Computed values

Compound, Symmetry, Case, Theory, Remark, Substitution energy [eV]
YSb4Te7, P-3m1, "Nb_Sb defect (6-fold site), 1 out of 12", GGA-PBEsol, doubtful: it includes the strain energy of another functional's geometry, 0.65
A15 Nb3Bi, -, "Cd_Bi defect, 1 out of 8", r²SCAN, -, 1.13
molybdenum rhenium tin sulfide MoReSn2S8, P1, "In_Sn defect (site 1 of 2), 1 out of 6", rVV10, -, 0.12
Sr3V2O8, R-3m, "P substituting for V, 1 in 8", MS-B86bl, doubtful: it includes the strain energy of another functional's geometry, -0.35
zinc-blende ZnO, -, "Ag_Zn defect, 1 out of 16", HSE, doubtful: it includes the strain energy of another functional's geometry, 4.88
Ti2Pt2Pd, P4/mbm, "Ir substituting for Pt, 1 in 12", LDA, doubtful: it includes the strain energy of another functional's geometry, 0.20
K2NaIrH6, Fm-3m, "Cd substituting for Ir, 1 in 4", r²SCAN, -, 4.54
IrSnSe, P21/c, "As substituting for Sn, 1 in 12", HSE, doubtful: it includes the strain energy of another functional's geometry, 0.79
potassium copper bismuth sulfide KCuBi2S4, P2_1, "Ca_K defect, 1 out of 4", HSE, doubtful, -0.56
platinum nickel silicide Pt5Ni3Si8, Pm, "Co_Ni defect (site 1 of 3), 1 out of 6", HSE, doubtful: it includes the strain energy of another functional's geometry, 0.31
platinum bismuth selenide PtBiSe, P2_13, "Sb_Bi defect, 1 out of 8", r2SCAN+SOC, doubtful: it includes the strain energy of another functional's geometry, -0.37
indium gallium aluminum nitride In3GaAl2N6, R3, "Si_Ga defect, 1 out of 4", rev-vdW-DF2, doubtful: it includes the strain energy of another functional's geometry, -0.29
Ba2AuTe2F2, P-4m2, "Br_Te defect, 1 out of 8", r²SCAN, -, -1.92
Ga6AlP6As, R3m, "Si_Ga defect (site 3 of 6), 1 out of 18", r2SCAN+D4+SOC, doubtful: it includes the strain energy of another functional's geometry, 1.81
La-Ir-Ni compound LaIr3Ni2, P6/mmm, "Co_Ni defect, 1 out of 12", r²SCAN, -, 0.53
rock-salt ZrC, Fm-3m, "Ag substituting for Zr, 1 in 16", BEEF-vdW, doubtful: it includes the strain energy of another functional's geometry, 6.94
Mg-Zr-Co compound MgZrCo4, F-43m, "Al_Mg defect, 1 out of 4", r²SCAN, -, -0.76
Au-In compound AuIn2, Fm-3m, "Rh_In defect, 1 out of 16", GGA-PBEsol, doubtful, 1.31
fergusonite yttrium niobate, -, "Sr_Y defect, 1 out of 8", HSE, doubtful: it includes the strain energy of another functional's geometry, 5.71
chalcopyrite silver aluminum sulfide, -, "Na_Ag defect, 1 out of 10", r²SCAN, -, -1.90
RbKHgTe, F-43m, "Li substituting for K, 1 in 8", GGA-PBEsol, -, 0.46
magnesium lead sulfide Mg2Pb3S5, C2/m, "Bi_Mg defect, 1 out of 6", BEEF-vdW, -, 2.59
W3MoS3Se5, Pm, "Fe_Mo defect, 1 out of 4", HSE, doubtful: it includes the strain energy of another functional's geometry, 3.78
hafnium niobium titanium carbide Hf4Nb2TiC7, Imm2, "N_C defect (site 3 of 7), 1 out of 14", TM, doubtful: it includes the strain energy of another functional's geometry, -2.00
β-lead dioxide, -, "H_O defect, 1 out of 16", MACE-MPA-0 (machine-learned potential), -, 1.66
silver gold gallium selenide AgAuGa2Se4, I-4, "Cd_Ga defect (site 1 of 2), 1 out of 10", PET-OMat-S (machine-learned potential), -, 0.37
titanium disilicide (TiSi2), P3_212, "Pb_Ti defect, 1 out of 9", LDA, doubtful: it includes the strain energy of another functional's geometry, 4.92
orthorhombic iron disilicide, -, "W_Fe defect (site 2 of 2), 1 out of 8", LDA, doubtful: it includes the strain energy of another functional's geometry, 2.59
RuPS, P2_1/c, "Se_S defect, 1 out of 12", PET-OMat-S (machine-learned potential), -, 0.52
CuInSiSe4, I-4, "B_Si defect, 1 out of 5", SevenNet-0 (machine-learned potential), -, 1.12
sodium silver chloride NaAgCl6, P-1, "S_Cl defect (3-fold site), 1 out of 24", r2SCAN+D3(BJ), -, 2.17
Nb-W-Mo compound Nb5W2Mo5, C2/m, "vanadium incorporated on the Nb sublattice (next to 6 Mo, 6 Nb and 2 W), 1 out of 15", GGA-PBEsol, -, 0.11